DFT results

Q: What does HSE06+D3(BJ) give for monoclinic Ta2MoS5Se (#8) (remark: doubtful: it includes the strain energy of another functional's geometry)?
A: The formation energy from the elements is -1.1 eV/atom.

Task: estimate the DFT-r2SCAN result for monoclinic Cr8B3C (#5).
Answer: formation energy from the elements -0.1 eV/atom

Task: estimate the N12 result for AgCu2Zn3 (P4/mmm) (remark: doubtful: it includes the strain energy of another functional's geometry).
Answer: formation energy from the elements -0.1 eV/atom

Q: What does DFT-r2SCAN give for tetragonal TiTe4 (#124)?
A: The formation energy from the elements is -0.5 eV/atom.